[MACE-MPA-0 (machine-learned potential)] Al₂BiScO₆ in P4/mmm: incompressibility = 194 GPa